Computed values

Crystal; Symmetry; System; Theory; Remark; Result
a-In–Ga–Zn–O with cation ratio In:Ga:Zn = 1:2:1; -; In atom (bonded to 5 O at 2.09 to 2.19 Å), melt-quench model no. 8, without defects; r²SCAN with semicore states; "such values missed their lab check, which had only other elements; a learned potential made the glass"; quadrupole coupling C_Q of ¹¹⁵In 262 MHz
Ga vacancy near the interface of a HfO2 layer on a GaN(0001) substrate; -; 6.1 Å into GaN from interface 1, Ga-polarity (0001) face of GaN touching HfO2, 4 bonds to N; DFT (r2SCAN); "one site in one model; the same calculation in HSE06 missed its lab check"; effective correlation energy U (charge -1) 0.36 eV
amorphous In-Ga oxide (In:Ga = 1:1); -; "Ga atom (bonded to 5 O; 2.91 Å from the defect) at interstitial H (charge -1; as a hydroxyl; nearest metals Ga at 2.5 Å, In at 2.5 Å, In at 2.7 Å, In at 2.7 Å and In at 2.8 Å)"; HSE06 on r²SCAN geometries; "such values missed their lab check; a learned potential made the glass; it may ionize in a larger cell; metals trap two of the electrons, and in HSE06 such forms are almost never as stable as charge +1; includes a lasting rearrangement of the glass"; quadrupole coupling C_Q of ⁷¹Ga -16.5 MHz
the reaction cyclo[CH(CH3)CH2CH2CH2CH2]* → cyclo[C(CH3)CH2CH2CH2CH2]* + H* on Si-terminated HfSi(210) (axes b < c < a); -; -; harmonic transition-state theory on RPBE//rev-vdW-DF2; -; "log10 of the backward rate constant in s⁻¹ (300 °C, per site at unit coverages) 9.7; log10 of the reaction probability per collision from the gas (300 °C) -18.1"
hydroxylated monoclinic HfO2 (-111) facet with 2.3 terminal OH and 2.3 μ-OH groups per nm²; -; "surface O atom (bonded to 2 Hf, and to Ti of the adsorbate; 0.5 Å below the adsorbate-free surface's top heavy atom) beside intact adsorbed TiI4, θ = 0.76 nm⁻²"; r²SCAN+rVV10; a bond of the surface opens; "shortest bond length O-Hf 2.18 Å; longest bond length O-Hf 2.41 Å; bond length O-Ti (to the adsorbate) 1.74 Å"
zinc blende gallium phosphide; F-43m, cubic; point defect Nb_Ga; DD-RSH-CAM; less sure for a partly filled d or f shell; "transition level above valence band (+1/0) 0.57 eV; transition level below conduction band (+1/0) 1.74 eV; transition level above valence band (0/-1) 2.17 eV; transition level below conduction band (0/-1) 0.15 eV"
Ge(100)-p(2×2) (clean, buckled dimers); -; Pt atom (bonded to 4 C, and to 2 Ge of the surface) of intact adsorbed Pt(MeCp)Me3, θ = 0.78 nm⁻²; r²SCAN+rVV10; "partly dissociated, with a bond stretched by over 18%; at best metastable, as a reacted form is lower"; "shortest bond length Pt-C 2.06 Å; longest bond length Pt-C 2.49 Å; shortest bond length Pt-Ge (to the surface) 2.62 Å; longest bond length Pt-Ge (to the surface) 2.64 Å; height above the adsorbate-free surface's top heavy atom 1.7 Å"
third intermediate in the aqueous cleavage of the Si-Si bond of SiF3-Si(SiH3)(GeH3)2 (a cluster model of SiGe) by OH⁻; -; "3 further explicit waters, etchant at 1 mol/L, associative path; at this point: with the bond broken and a new group on the center"; ωB97M-V/SMD//B3LYP-D4; -; "intrinsic atomic orbital charge on the central Si 2.07 e; intrinsic atomic orbital charge on the leaving Si -0.42 e; Si-O Wiberg bond order (new bond) 1.01"
single Ti adatom at a close-packed step of fcc Co(100); -; -; r²SCAN+rVV10; this method missed its lab check on metal adatoms; adsorption energy at the step's foot, from the free atom (negative if bound) -5.250 eV
ruthenium aluminide (RuAl); Pm-3m, cubic; vacancy-mediated migration of tantalum, initial Ta substitution on the Ru sublattice with an Ru vacancy, most stable pair places Ta on an Al site, chemical-potential bounds set by the pure elements or zero vacancy formation energy, no other compounds considered; DFT (r2SCAN); "this method missed its lab check; an upper bound; diffusion in real samples may be far faster"; "activation energy of diffusion with equilibrium vacancies (Ru-rich) 3.71 eV; activation energy of diffusion with equilibrium vacancies (Al-rich) 2.29 eV"
bare Ru(0001) surface; -; Ni atom (bonded to 4 C, and to 3 Ru of the surface) of intact adsorbed NiCp2, θ = 0.99 nm⁻²; r²SCAN ΔSCF on r²SCAN+rVV10 geometries; "its lab check passed, but had no case like this; partly dissociated, with a bond stretched by over 18%; its calibration, in a metal, may not carry over; less sure for a transition metal in a compound"; core-level Ni 2p3/2 binding energy (from the Fermi level, calibrated to one measured line) 852.55 eV
extra W atom in amorphous phosphosilicate with eight Si per P; -; charge state +2, EF at midgap, averaged over the lowest-energy site of each cell; DFT (r2SCAN); "not checked against measurements; the glass is a bond-switching model"; "solution energy (against bulk W) 5.69 eV; solution energy (against a free W atom) -2.23 eV"
rhodium (Rh); Fm-3m, cubic; Ti randomly substituted for Rh, concentration of 5.8 per 100 host sites; r²SCAN on PBEsol geometries; -; "rough share of the projected density of states at the Fermi level (on Rh) 98 %; rough share of the projected density of states at the Fermi level (on Ti) 2 %"
orthorhombic (Pca2_1) Hf0.5Zr0.5O2(001) ferroelectric capacitor with O-terminated RuO2(100) electrodes at zero bias; -; 8 cation planes thick, ordered alloy, rutile RuO2 strained to fit the film, abrupt single-domain model, polarization counted from cubic fluorite, with 1/2 O added for each outermost cation at its top interface, polarized away from the top interface; r²SCAN+rVV10; "the same calculation in HSE06 missed its lab check; sensitive to spin; the film became distorted at an interface"; "electron barrier (interface that the polarization points away from) 4.13 eV; electron barrier (interface that the polarization points toward) 2.24 eV; hole barrier (interface that the polarization points away from) 0.49 eV; hole barrier (interface that the polarization points toward) 2.38 eV"
aqueous SiH(SiH3)F-SiH3 + H2O reaction assisted by H3PO4 (Si–Si cleavage in a cluster model of silicon); -; 3 additional explicit water molecules, 1 M etchant, associative pathway, not the lowest path found; ωB97M-V/C-PCM//B3LYP-D4; this method missed its lab check; Gibbs energy barrier at 25 °C (largest rise from the reactants or any minimum reached first) 109.0 kJ/mol
β-Si3N4(0001) with 6.0 F and 6.0 NH per nm²; -; "C atom (in C4H10Al; bonded to 3 H and C; one of 2 alike) of reacted AlEt3 (split into C4H10AlF (with F from the slab, on F) and C2H5 (on Si)), θ = 0.67 nm⁻²"; r²SCAN ΔSCF on r²SCAN+rVV10 geometries; "not checked against measurements; other products may be lower"; "core-level C 1s binding-energy shift (relative to C bonded to 3 H and C in gaseous AlEt3) -0.53 eV; initial-state part of the C 1s shift (relative to C bonded to 3 H and C in gaseous AlEt3) 0.12 eV; final-state (screening) part of the C 1s shift (relative to C bonded to 3 H and C in gaseous AlEt3) -0.65 eV"
uncovered (100) face of Si0.5Ge0.5, reconstructed into asymmetric dimers with primitive (2×2) periodicity; -; "Si atom (in SiH3; bonded to 3 H, and to Ge of the surface) of reacted Si2H6 (split into SiH3 (on Si) and SiH3 (on Ge)), θ = 0.82 nm⁻²"; r²SCAN ΔSCF on r²SCAN+rVV10 geometries; "its lab check passed, but had no case like this; one random arrangement of the alloy; other products may be lower"; "core-level Si 2p3/2 binding energy (from the vacuum level of the adsorbate-free surface, calibrated to one measured line) 105.11 eV; core-level Si 2p3/2 binding-energy shift (relative to the substrate's own line) 0.90 eV; initial-state part of the Si 2p3/2 shift (relative to the substrate's own line) -0.27 eV; final-state (screening) part of the Si 2p3/2 shift (relative to the substrate's own line) 1.17 eV"
C diffusion along the Mo(110)/Ta-terminated WC-type TaN(0001) coincidence interface; -; domain-matched at 15:14 surface unit cells, 0.4° twist, TaN carrying strains of 1.4% and -0.7%; RPBE; "the same calculation in r2SCAN missed its lab check; an idealized interface"; "migration barrier of the interstitial C (along [-111]) 2.77 eV; migration barrier of the interstitial C (along [1-12]) 2.77 eV"
(CH3)3CN* release from Mo((CH3)3CN)2(N(CH3)2)2* to form Mo((CH3)3CN)(N(CH3)2)2* on Mo(321) bearing a coadsorbed Si layer of 5.4 atoms per nm²; -; A = 1.67 nm²; r²SCAN+rVV10//rev-vdW-DF2; the same calculation in rev-vdW-DF2 missed its lab check on clean surfaces' barriers; "activation barrier from the adsorbed reactant 0.88 eV; energy of the transition state relative to the gas-phase reactant -2.47 eV"
amorphous oxide of In and Zn in the atomic ratio 5:1; -; "In atom (bonded to 5 O; 2.65 Å from the defect) at interstitial H (charge -1; as a hydroxyl; nearest metals Zn at 2.6 Å, In at 2.6 Å, In at 2.7 Å, In at 2.8 Å and In at 2.8 Å)"; DFT (r2SCAN); "such values missed their lab check, which had only other elements; a learned potential made the glass; it may ionize in a larger cell; metals trap two of the electrons, and in HSE06 such forms are almost never as stable as charge +1; includes a lasting rearrangement of the glass"; "quadrupole coupling C_Q of ¹¹⁵In 311 MHz; field-gradient asymmetry η 0.43"
C_Si near the interface of 4H-SiC(11-20) capped with nitrided SiO2; -; in 4H-SiC at 2.3 Å from interface 1, a (3C, 1N)-coordinated site; hybrid DFT (HSE06); one site in one model; "net spin moment (charge state 0) 0.00 μB; length of the C atom's shortest bond, to N (charge state 0) 1.549 Å; intrinsic atomic orbital (IAO) charge of the C atom (charge state 0) 0.19 e"
Zn4SeS3; P-43m, cubic; point defect Au_Zn, ordered phase of the alloy; hybrid DFT (HSE06); -; "zero phonon line (electron capture at charge 0) 2.03 eV; relaxation energy (electron capture at charge 0) 0.31 eV; mean phonon energy (electron capture at charge 0) 27 meV; classical barrier to nonradiative capture (electron capture at charge 0) 2.35 eV; emission peak if radiative (electron capture at charge 0) 1.72 eV; emission width at 300 K (electron capture at charge 0) 0.31 eV"
NiAl; Pm-3m; adsorbed atomic H on the (110) surface, unreconstructed, with the step along [1-11], on the vicinal (5 4 -1) surface with terraces 10.5 Å wide, one H per 9.9 Å of step, with H at the step, bonded to 1 Ni of the step's edge and 1 Al of the step's edge; DFT-PBEsol; not checked against measurements; energy relative to its best terrace site -0.03 eV
2H-WSe2 (P63/mmc) with V on 12.5% of the W sites (2.0×10²¹ cm⁻³); -; bulk layered crystal, periodic array of neutral dopants, at the undoped r2SCAN+rVV10 lattice, no spin-orbit coupling; TASK on r²SCAN+rVV10 geometries; not checked against measurements; "shift on doping of the lowest level into which the conduction band edge splits (majority spin) -0.332 eV; spectral weight of the lowest level into which the conduction band edge splits (majority spin) 7 %; shift on doping of the second-lowest level into which the conduction band edge splits (majority spin) -0.078 eV; spectral weight of the second-lowest level into which the conduction band edge splits (majority spin) 43 %; shift on doping of the third-lowest level into which the conduction band edge splits (majority spin) 0.071 eV; spectral weight of the third-lowest level into which the conduction band edge splits (majority spin) 28 %"